compound, space group, case, theory, remark, result
monoclinic W2SnS4Se2, Cm, "freestanding sheet, 2 ML", PET-MAD-S 1.6+D3(BJ) (machine-learned potential), -, cleaving energy 0.43 J/m^2
orthorhombic MnBiSe2Br, Pnma, -, HSE06, not the ground state, ΔEf -0.81 eV/atom
CsFeMo2O8, P-3m1, "neutral O vacancy (3-fold site), 36-atom cell", r2SCAN, not the ground state, total spin magnetic moment of the cell 13 μB; maximum spin magnetic moment on a single atom 3.815 μB
monoclinic AcCN2F, P2_1/m, "neutral interstitial carbon, 40-atom host supercell", HSE06, -, calculated widest DOS gap near the Fermi level EF 1.871 eV; calculated electronic gap between occupied and empty levels 1.871 eV; total spin magnetic moment of the cell 2 μB; maximum spin magnetic moment on a single atom 0.298 μB
tetragonal Ba4CaAg, P4/mmm, "(110) face, 8.7-Å-thick slab", r2SCAN, -, surface energy σ 0.36 J/m^2
monoclinic ordered In0.75Ga0.25Se, Cm, "zinc atom occupying an indium lattice site (site 3 of 3), sublattice concentration 1/12", r2SCAN+rVV10, -, calculated widest DOS gap near the Fermi level EF 0.719 eV; calculated electronic gap between occupied and empty levels 0.000 eV
tetragonal Zr2N2O, I4/mmm, "neutral interstitial nitrogen, 25-atom supercell, referenced to the pure elements", PBEsol, -, energy of formation 2.54 eV
tetragonal YSc2AlC, P4/mmm, -, r2SCAN+SOC, "doubtful: the average over energy may be far from the value at the Fermi level itself, and can even change the other way", density of states N(E) averaged over approximately EF ± 0.4 eV 0.295 states/eV per atom
tetragonal ordered GaP0.5Sb0.5, I-42d, "(110) face, 8.2-Å-thick slab", HISS, -, calculated lowest direct bandgap 2.254 eV
monoclinic Y3GeTe2, C2/m, "(010) face, 19.0-Å-thick slab", AM05, -, density of states N(E) averaged over approximately EF ± 0.2 eV 0.386 states/eV per atom
TiCu2, P63/mmc, -, PET-OMat-S (machine-learned potential), -, lowest ω_opt(Γ) (< 0 if imaginary) 79.66 1/cm
monoclinic Sb2AsTeSe, C2/m, -, vdW-DF2, -, density of states N(E) averaged over approximately EF ± 0.4 eV 0.188 states/eV per atom